Calculated properties

[r²SCAN] Pd3Te2Se2 [C2/m]: number of electrons in occupied 4d states per Pd atom = 9.1, band center ε_4d − EF of occupied Pd states = -3.34 eV, number of electrons in occupied 5s states per Te atom = 1.8, band center ε_5s − EF of occupied Te states = -11.82 eV, number of electrons in occupied 5p states per Te atom = 4.0, band center ε_5p − EF of occupied Te states = -3.59 eV
[r²SCAN] Cr₄MnRh₁₅ [#123]: number of electrons in occupied 3d states per Cr atom = 4.9, band center ε_3d − EF of occupied Cr states = -2.41 eV, number of electrons in occupied 3d states per Mn atom = 5.5, band center ε_3d − EF of occupied Mn states = -3.19 eV, number of electrons in occupied 4d states per Rh atom = 8.2, band center ε_4d − EF of occupied Rh states = -3.03 eV
[r2SCAN+rVV10] SrCa₃Pb₂Te₆ [#12]: number of electrons in occupied 6s states per Pb atom = 2.0, mean energy of the filled lead 6s states measured from the valence band edge = -7.12 eV, number of electrons in occupied 6p states per Pb atom = 1.7, number of electrons in occupied 5s states per Te atom = 1.8, mean energy of the filled tellurium 5s states measured from the valence band edge = -10.11 eV, number of electrons in occupied 5p states per Te atom = 5.1
[r²SCAN] Au4GaBi [C2/m]: number of electrons in occupied 6s states per Bi atom = 1.9, band center ε_6s − EF of occupied Bi states = -10.92 eV, number of electrons in occupied 6p states per Bi atom = 3.1, band center ε_6p − EF of occupied Bi states = -3.16 eV
[r2SCAN+rVV10] ordered Ba₀.₇₅Sr₀.₂₅Te [#65]: number of electrons in occupied 5p states per Ba atom = 6.0, mean energy of the filled barium 5p states measured from the valence band edge = -12.54 eV, number of electrons in occupied 5s states per Te atom = 1.9, mean energy of the filled tellurium 5s states measured from the valence band edge = -9.39 eV, number of electrons in occupied 5p states per Te atom = 5.4, mean energy of the filled tellurium 5p states measured from the valence band edge = -1.04 eV
[r²SCAN] Tl₂AlF₅ [#63]: number of electrons in occupied 2p states per F atom = 5.7, mean energy of the filled fluorine 2p states measured from the valence band edge = -2.92 eV
[r2SCAN+rVV10] K₃NaAg₂Sb₂ [#6]: number of electrons in occupied 3p states per K atom = 6.0, mean energy of the filled potassium 3p states measured from the valence band edge = -14.45 eV, number of electrons in occupied 4d states per Ag atom = 9.9, mean energy of the filled silver 4d states measured from the valence band edge = -4.00 eV, number of electrons in occupied 5s states per Sb atom = 1.7, mean energy of the filled antimony 5s states measured from the valence band edge = -8.25 eV
[r2SCAN+rVV10] PbIn₂Br₈ [#15]: number of electrons in occupied 6s states per Pb atom = 2.0, mean energy of the filled lead 6s states measured from the valence band edge = -6.48 eV, number of electrons in occupied 6p states per Pb atom = 1.3, number of electrons in occupied 5s states per In atom = 0.9, mean energy of the filled indium 5s states measured from the valence band edge = -5.82 eV, number of electrons in occupied 5p states per In atom = 1.4
[r²SCAN] orthorhombic SrPbO3 [Pnma]: number of electrons in occupied 6s states per Pb atom = 0.9, mean energy of the filled lead 6s states measured from the valence band edge = -6.67 eV, number of electrons in occupied 6p states per Pb atom = 0.9, mean energy of the filled lead 6p states measured from the valence band edge = -2.89 eV, number of electrons in occupied 2p states per O atom = 5.1, mean energy of the filled oxygen 2p states measured from the valence band edge = -1.35 eV
[r²SCAN] Au₂InBi [#166]: number of electrons in occupied 6s states per Bi atom = 1.9, band center ε_6s − EF of occupied Bi states = -10.96 eV, number of electrons in occupied 6p states per Bi atom = 3.1, band center ε_6p − EF of occupied Bi states = -3.20 eV
[r²SCAN] IrPd₃Ge₂ [#72]: number of electrons in occupied 5d states per Ir atom = 8.1, band center ε_5d − EF of occupied Ir states = -2.86 eV, number of electrons in occupied 4d states per Pd atom = 9.3, band center ε_4d − EF of occupied Pd states = -2.89 eV, number of electrons in occupied 4s states per Ge atom = 1.4, band center ε_4s − EF of occupied Ge states = -9.20 eV
[r²SCAN] MgCuAu₁₄ [#123]: number of electrons in occupied 3d states per Cu atom = 9.8, band center ε_3d − EF of occupied Cu states = -2.27 eV, number of electrons in occupied 5d states per Au atom = 9.8, band center ε_5d − EF of occupied Au states = -4.47 eV
[r²SCAN] NiRh₄In₅ [#123]: number of electrons in occupied 5p states per In atom = 2.1, band center ε_5p − EF of occupied In states = -4.22 eV
[r²SCAN] BaPt₂CuZn₄ [#166]: number of electrons in occupied 3d states per Zn atom = 10, band center ε_3d − EF of occupied Zn states = -7.47 eV
[r²SCAN] Bi₁₂NbO₂₀ [#197]: number of electrons in occupied 2p states per O atom = 4.8, band center ε_2p − EF of occupied O states = -5.36 eV
[r²SCAN] Mg₈B₅N₁₀I [#74]: number of electrons in occupied 2p states per B atom = 1.4, mean energy of the filled boron 2p states measured from the valence band edge = -3.08 eV, number of electrons in occupied 2p states per N atom = 4.6, mean energy of the filled nitrogen 2p states measured from the valence band edge = -2.47 eV, number of electrons in occupied 5p states per I atom = 5.7, mean energy of the filled iodine 5p states measured from the valence band edge = -1.59 eV